## Fe₂SrBaO₆ (P4/mmm), neutral vacant strontium site, supercell size: 40 atoms
PBEsol+SOC results
density of states N(E) averaged over approximately E_F ± 0.4 eV: 0.365 states/eV per atom
total magnetic moment per cell: 29.04 Bohr magnetons
largest local magnetic moment (spin contribution): 2.843 Bohr magnetons
highest atom-resolved orbital moment m_L in absolute value: 0.018 Bohr magnetons

## MoWTaP₃ (P6̄m2), chromium replacing molybdenum, 1/6 substitution
SOGGA results
density of states N(E) averaged over approximately E_F ± 0.4 eV: 0.446 states/eV per atom

## ZnAu₄Sr₂Si₃ (C222)
r²SCAN+SOC results
density of states N(E) averaged over approximately E_F ± 0.4 eV: 0.369 states/eV per atom

## Pd₆FeHf (P6₃/mmc), platinum replacing palladium (site 2 of 2), 1/24 substitution
r²SCAN results
density of states N(E) averaged over approximately E_F ± 0.4 eV: 0.453 states/eV per atom
spin polarization near the Fermi level: -22.20 %
total magnetic moment per cell: 17.05 Bohr magnetons
largest local magnetic moment (spin contribution): 3.663 Bohr magnetons

## Al₆Cu₂AgNi (Cm), neutral silver-on-aluminum antisite defect (site 3 of 6), supercell size: 30 atoms
optB88-vdW results
density of states N(E) averaged over approximately E_F ± 0.4 eV: 0.225 states/eV per atom

## MgCa₂Ba (P4/mmm), indium replacing magnesium, 1/8 substitution
HSE results
density of states N(E) averaged over approximately E_F ± 0.4 eV: 0.969 states/eV per atom

## Zn₂Ni₃Ba (P6/mmm)
r²SCAN results
density of states N(E) averaged over approximately E_F ± 0.4 eV: 0.479 states/eV per atom

## TaTiGe (I4/mmm), neutral vacant tantalum site, supercell size: 30 atoms
r²SCAN results
density of states N(E) averaged over approximately E_F ± 0.4 eV: 0.644 states/eV per atom

## FeUC₂ (P4/nmm), zirconium replacing uranium, 1/8 substitution
r²SCAN results
density of states N(E) averaged over approximately E_F ± 0.4 eV: 0.885 states/eV per atom

## PtZn3 (Pm-3m), neutral Zn vacancy, 32-atom cell
GGA-PBEsol results
density of states N(E) averaged over approximately E_F ± 0.4 eV: 0.313 states/eV per atom

## Mn3Co2Pt3Ni4 (P4mm), Ag substituting for Ni (next to 4 Mn, 4 Ni and 4 Pt), 25% Ag
TASK results
density of states N(E) averaged over approximately E_F ± 0.4 eV: 0.637 states/eV per atom
spin polarization near the Fermi level: -49.96 %
total magnetic moment per cell: 18.62 Bohr magnetons
largest local magnetic moment (spin contribution): 4.223 Bohr magnetons

## Ni₅Pd₄Fe₂Mn (P4mm), neutral nickel-on-iron antisite defect (next to 4 Ni and 8 Pd), supercell size: 48 atoms
r²SCAN results
density of states N(E) averaged over approximately E_F ± 0.4 eV: 0.631 states/eV per atom
spin polarization near the Fermi level: -53.78 %
total magnetic moment per cell: 59.47 Bohr magnetons
largest local magnetic moment (spin contribution): 3.891 Bohr magnetons

## VNb₃B₄ (Pc)
HSE results
density of states N(E) averaged over approximately E_F ± 0.4 eV: 0.238 states/eV per atom
mixing energy relative to VB and NbB in the I41/amd structure: 51.83 meV/atom

## CaSrBa₂ (P4mm), cesium replacing barium (next to 8 Ba, 4 Ca and 2 Sr), 1/16 substitution
r²SCAN results
density of states N(E) averaged over approximately E_F ± 0.4 eV: 1.337 states/eV per atom

## MoTa₆C₇ (C2/m), neutral vacant tantalum site (site 1 of 3), supercell size: 42 atoms
rev-vdW-DF2 results
density of states N(E) averaged over approximately E_F ± 0.4 eV: 0.294 states/eV per atom

## Ga₄Ir₂Sc (R3̄m), silicon replacing gallium (10-fold site), 1/16 substitution
mBEEF results
density of states N(E) averaged over approximately E_F ± 0.4 eV: 0.415 states/eV per atom

## Zr₄YO₉ (P1)
SCAN+rVV10 results
remark: doubtful: the average over energy may be far from the value at the Fermi level itself, and can even change the other way
density of states N(E) averaged over approximately E_F ± 0.4 eV: 0.293 states/eV per atom

## Sn₃Si₄ (C2/m), neutral vacant silicon site (site 2 of 4), supercell size: 42 atoms
HISS results
density of states N(E) averaged over approximately E_F ± 0.4 eV: 0.099 states/eV per atom

## GaIr₆Ru (P4/mmm)
MS1 results
density of states N(E) averaged over approximately E_F ± 0.4 eV: 0.656 states/eV per atom

## Ca2AgCu3Sn4 (C222)
r²SCAN results
density of states N(E) averaged over approximately E_F ± 0.4 eV: 0.366 states/eV per atom

## β-ZrSi, cadmium replacing zirconium, 12.5% Cd doping
HSEsol results
density of states N(E) averaged over approximately E_F ± 0.4 eV: 0.306 states/eV per atom

## NbTi₂Ge (P2₁/m)
GGA-PBEsol results
density of states N(E) averaged over approximately E_F ± 0.4 eV: 0.874 states/eV per atom
maximum phonon frequency at Γ (simulation cell): 276.4 1/cm
mixing energy relative to Ti₃Ge and Nb₃Ge in the Cmcm structure: 8.803 meV/atom

## Ni₃Pd₂Co₃ (Pmmm)
r²SCAN results
density of states N(E) averaged over approximately E_F ± 0.4 eV: 0.909 states/eV per atom
spin polarization near the Fermi level: -70.45 %
largest local magnetic moment (spin contribution): 2.072 Bohr magnetons

## FeCoAs (P31m), Rh substituting for Co, 1 in 9
r²SCAN results
density of states N(E) averaged over approximately E_F ± 0.4 eV: 0.671 states/eV per atom
spin polarization near the Fermi level: -34.10 %
total magnetic moment per cell: 26.81 Bohr magnetons
largest local magnetic moment (spin contribution): 2.895 Bohr magnetons

## In₂ZnAg₉ (P4/mmm), gold replacing indium, 1/4 substitution
r²SCAN results
density of states N(E) averaged over approximately E_F ± 0.4 eV: 0.274 states/eV per atom

## AlZnMg (P31m), neutral aluminum-on-zinc antisite defect (next to 3 Al and 6 Mg), supercell size: 27 atoms
HSE results
density of states N(E) averaged over approximately E_F ± 0.4 eV: 0.259 states/eV per atom

## In₂Pt₃ (P6₃/mmc), iron replacing indium (site 3 of 3), 1/16 substitution
r²SCAN results
density of states N(E) averaged over approximately E_F ± 0.4 eV: 0.250 states/eV per atom
spin polarization near the Fermi level: -10.75 %
total magnetic moment per cell: 4.339 Bohr magnetons
largest local magnetic moment (spin contribution): 3.676 Bohr magnetons

## TiHf₇C₈ (C2/m), niobium replacing hafnium (site 4 of 4), 1/14 substitution
r²SCAN+SOC results
density of states N(E) averaged over approximately E_F ± 0.4 eV: 0.141 states/eV per atom

## BiPt₂SbSe₂ (Pm)
GGA-PBEsol results
remark: doubtful: the average over energy may be far from the value at the Fermi level itself, and can even change the other way
density of states N(E) averaged over approximately E_F ± 0.4 eV: 0.442 states/eV per atom

## La₅Ca₃Se₈ (R3̄m), neutral vacant lanthanum site (site 3 of 3), supercell size: 32 atoms
GGA-PBEsol results
density of states N(E) averaged over approximately E_F ± 0.4 eV: 0.389 states/eV per atom

## YIn3Ir4O14 (R-3m)
HSE results
density of states N(E) averaged over approximately E_F ± 0.4 eV: 0.154 states/eV per atom
spin polarization near the Fermi level: -36.27 %
largest local magnetic moment (spin contribution): 0.968 Bohr magnetons

## rock-salt MnN, fluorine replacing nitrogen, 1/16 substitution
HSE results
remark: not the ground state
density of states N(E) averaged over approximately E_F ± 0.4 eV: 0.198 states/eV per atom
spin polarization near the Fermi level: 86.74 %
total magnetic moment per cell: 65.95 Bohr magnetons
largest local magnetic moment (spin contribution): 4.104 Bohr magnetons